First-principles data

Cu (Fm-3m), Ag on Cu's site at the coherent twin boundary on (111) / r2SCAN meta-GGA (remark: this method missed its lab check) / Δγ per 1% of sites (dilute random solution estimate): -0.1 mJ/m²
Rh (Fm-3m), Sb on Rh's site at the coherent twin boundary on (111) / r2SCAN meta-GGA (remark: this method missed its lab check) / Δγ per 1% of sites (dilute random solution estimate): -3.6 mJ/m²
hexagonal Ru (P63/mmc, no. 194), silver on a ruthenium site at an I1-type (0001) stacking fault / r2SCAN meta-GGA (remark: this method missed its lab check; the reference site may not be converged) / Δγ per 1% of sites (dilute random solution estimate): -19.1 mJ/m²
cubic Al (Fm-3m, no. 225), As_Al at the (111) intrinsic stacking fault / r2SCAN (VASP) (remark: this method missed its lab check) / Δγ per 1% of sites (dilute random solution estimate): -6.6 mJ/m²